First-principles data

Compound & System & Functional & Remark & Result \\
\hline
TiN(111) slab with F adatoms filling all the positions that would continue the N sublattice & reaction F* + Hf(NMe2)4 → NMe2* + HfF(NMe2)3 (Hf(NMe2)4 = tetrakis(dimethylamido)hafnium), 0.93 nm² surface unit cell, gas-phase pressure of 10 Pa & transition-state theory on optB88-vdW//r2SCAN+rVV10 & r2SCAN+rVV10 missed its lab check on sticking probabilities; crowded by its periodic images; the product isn't quite the equation's; the saddle may be that of another motion & log10 of the reverse rate constant in s⁻¹ (250 °C) 10.7 \\
bare W(110) & reaction Mo(CO)6 → Mo(CO)5* + CO* at a full inhibitor layer of (dimethylamino)dimethyl(octyl)silane (bound by SiMe2(nOct)(NMe2) → SiC11H26N* + CH3*; 1.3 per nm²), less one molecule per cell,, 1.48 nm² cell, gas at 10 Pa & transition-state theory on rev-vdW-DF2//r2SCAN+rVV10 & not checked against measurements; an upper limit; with estimated vibrations & log10 of the reaction probability per collision (250 °C) 0.0 \\
amorphous HfO2 with 6.7 OH per nm² & tetrakis(dimethylamido)hafnium adsorbed on a full inhibitor layer of pinacolborane (bound by HBpin + H* → BC6H12O2* + H2; 3.3 per nm²), 1.19 nm² cell & ωB97M-V//r2SCAN+rVV10 & not checked against measurements; one patch of a glass that a learned potential made & molecular adsorption energy (negative if bound) -0.77 eV \\
bare (0001) face of ruthenium & reaction CCTBA → Co2(CO)5(C6H10)* + CO* (CCTBA = dicobalt hexacarbonyl tert-butylacetylene) at a full inhibitor layer of aniline (bound by aniline → C6H6N* + ½ H2; 1.9 per nm²), surface cell area 1.57 nm² & r2SCAN+rVV10 & not checked against measurements; other bonds change too & reaction energy (from the separated reactants to the adsorbed products) -4.68 eV \\